Q: What does HSE06 give for GaBP2(11-20) surface (P3m1) (7.0 Å thick film)?
A: The conduction band minimum below the vacuum level is 3.93 eV.

Task: estimate the HSE06@PBE result for rhombohedral perovskite cesium germanium trichloride(11-20) surface (11.6 Å thick film).
Answer: conduction band minimum below the vacuum level 2.60 eV

Q: What does revPBE give for the (11-20) surface of InGa2P2Sb (P3m1) (8.1 Å film)?
A: The conduction band minimum below the vacuum level is 3.73 eV.

Task: estimate the revPBE result for a sheet of Ga6TeSe5 (remark: doubtful).
Answer: conduction band minimum below the vacuum level 3.62 eV

Experimentally, CdSe (wurtzite, P63mc) has an electron affinity of 4.95 eV (300 K).
Task: estimate the r2SCAN result for the (11-20) facet of cadmoselite (cadmium selenide) (6.4 Å thick film).
Answer: conduction band minimum below the vacuum level 3.93 eV

Q: What does PBEsol give for Ga3PAs2(100) surface (I-4m2) (7.9 Å thick film)?
A: The conduction band minimum below the vacuum level is 4.11 eV.

Q: What does PBE give for Cs2YAgF6(110) surface (Fm-3m) (6.6 Å thick film)?
A: The conduction band minimum below the vacuum level is 2.95 eV.

Experimentally, CdTe (zinc blende, F-43m) has an electron affinity of 4.3 eV.
Q: What does PBE give for zinc-blende cadmium telluride(110) surface (F-43m) (9.3 Å thick film)?
A: The conduction band minimum below the vacuum level is 3.92 eV.

Task: estimate the r2SCAN result for a 2D form of TiSn2Se6 (C2/m) (thickness 1 layer).
Answer: conduction band minimum below the vacuum level 5.78 eV

Measurements on TiO2 (rutile, P42/mnm) find an electron affinity of 4 eV.
Q: What does LDA+U give for titanium dioxide(001) surface (Pnma) (18.0 Å thick film)?
A: The conduction band minimum below the vacuum level is 3.79 eV.

Q: What does r2SCAN give for KAg2AsO4(100) surface (I-42m) (5.9 Å thick film)?
A: The conduction band minimum below the vacuum level is 4.20 eV.

Experiment gives Bi2Te3 (R-3m) an electron affinity of 5.2 eV.
Q: What does PBEsol0 give for a 2D form of bismuth telluride (R-3m) (thickness 1 layer)?
A: The conduction band minimum below the vacuum level is 4.03 eV.

Q: What does LAK give for a 2D form of lead oxalate (P-1) (thickness 1 layer)?
A: The conduction band minimum below the vacuum level is 2.63 eV.

Q: What does HSE06@PBE give for zinc-blende SiSn(110) surface (hydrogen-terminated film, 6.4 Å thick)?
A: The conduction band minimum below the vacuum level is 3.08 eV.

As measured, SiO2 (phase not stated) has an electron affinity of 0.9 eV.
Task: estimate the BLYP result for alpha-cristobalite silica(100) surface (P41212) (10.2 Å thick film).
Answer: conduction band minimum below the vacuum level 4.73 eV

Q: What does r2SCAN+rVV10 give for Ca2SbCl(11-20) surface (P3m1) (11.4 Å thick film)?
A: The conduction band minimum below the vacuum level is 2.62 eV.